Calculated properties

indium gallium aluminum phosphide In2GaAlP4 (space group P3m1) | GGA-PBEsol | ΔEf: -0.31 eV per atom
NiPtO3 (space group R-3) | RPA@r2SCAN | ΔEf: -0.76 eV per atom